DFT results

Q: What does r2SCAN+rVV10 give for Co substituting for Pt (CoPt) (site 5 of 6) in monoclinic Pt₆Pd₄Si₅ [C2] (1/12 substitution)?
A: The density of states within about 0.4 eV of the Fermi level is 0.339 states/eV per atom.

Q: What does MEAM (force field) give for the (10-10) surface of FeCo3Ni8 [P-31m] (11.0 Å film)?
A: The surface energy is 2.0 J/m2.